Calculated properties

HSE06 predicts that Ga on Al's site next to interstitial H in α-Al2O3 (R-3c) (net spin 1 μB at charge -2 and 0 μB at charge -3, in a metastable form at charge -3) (remark: the pair isn't bound at some charges; such energies were too low in their lab check) has a vertical photoionisation energy for electron release from charge state -3 of 1.56 eV and a vertical emission energy for radiative hole capture at charge state -3 of 6.56 eV.

HSE06 gives the Sr_Hf defect in ordered Hf0.5Zr0.5O2 (Pc) (spin-polarized, total moment 2 μB at charge state +2 and 1 μB at charge state +1) (remark: the same atoms are lower as another defect; the host also self-traps holes; such energies were too low in their lab check) a vertical photoionisation energy for hole release from charge state +2 of 2.13 eV.

HSE06 gives Fe on Ti's site in anatase TiO2 (I41/amd) (net spin 4 μB at charge +2 and 3 μB at charge +1) (remark: the same atoms are lower as another defect; the spin is unsure; the host also self-traps holes; such energies were too low in their lab check) a vertical photoionisation energy for hole release from charge state +2 of 1.95 eV.